Calculations on Ni2Pd5 [C2/c] with r2SCAN yield a states at the Fermi level per eV per atom of its element (Ni 3d) of 0.90 and a states at the Fermi level per eV per atom of its element (Pd 4d) of 0.68. Calculations on Sc4AuC3 [P63/mmc] with r2SCAN yield a states at the Fermi level per eV per atom of its element (Sc 3d) of 0.20, a states at the Fermi level per eV per atom of its element (Au 5d) of 0.011 and a states at the Fermi level per eV per atom of its element (C 2p) of 0.51. Calculations on tetragonal Ag₃S₄Te [I-42m, #121] with r²SCAN+rVV10 yield a states at the Fermi level per eV per atom of its element (Ag 4d) of 0.15, a states at the Fermi level per eV per atom of its element (Te 5s) of 0.38, a states at the Fermi level per eV per atom of its element (Te 5p) of 0.050 and a states at the Fermi level per eV per atom of its element (S 3p) of 0.58. Calculations on tetragonal BaGa₆Zn₂ [P4/mmm, #123] with r2SCAN yield a states at the Fermi level per eV per atom of its element (Ba 5d) of 0.28, a states at the Fermi level per eV per atom of its element (Zn 3d) of 0.009, a states at the Fermi level per eV per atom of its element (Ga 4s) of 0.080 and a states at the Fermi level per eV per atom of its element (Ga 4p) of 0.26.